Calculations on the oxygen vacancy with an added nitrogen atom near the interface of amorphous Al$_2$O$_3$ deposited on β-Ga$_2$O$_3$($\bar{2}$01) (d$_{int}$ = 1.1 Å (in a-Al$_2$O$_3$, from interface #1)) with r²SCAN (remark: one site in one model; a metastable level in HSE06; the same calculation in HSE06 missed its lab check) yield a (+2/+1) trap energy level above the β-Ga$_2$O$_3$ valence band (E$_T$ − E$_V$) of 1.11 eV. Calculations on W on Ga's site with added H near the interface of amorphous SiO2 on β-Ga2O3(-201) (depth 2.6 Å in β-Ga$_2$O$_3$ (from interface 1)) with HISS (remark: one site in one model; includes a wider rearrangement of the stack; its depth differs with its charge; not checked against measurements) yield a (+2/+1) trap energy level above the β-Ga$_2$O$_3$ valence band (E$_T$ − E$_V$) of 4.04 eV and a (+1/0) trap energy level above the β-Ga$_2$O$_3$ valence band (E$_T$ − E$_V$) of 4.61 eV.